DFT results

amorphous InGaZnO4, O atom (bonded to 2 In and 1 Ga; to 3 In and 1 Ga without the defect; 2.68 Å from the defect) at interstitial H (charge -1; as H on metal; nearest metals In at 1.8 Å, In at 1.9 Å, Ga at 3.1 Å, Ga at 3.2 Å and Zn at 3.4 Å) by HSE06 on r2SCAN geometries (remark: such values missed their lab check; a learned potential made the glass; usually not the lowest form at this charge; includes a lasting rearrangement of the glass) → C_Q (e²qQ/h) of ¹⁷O 5.35 MHz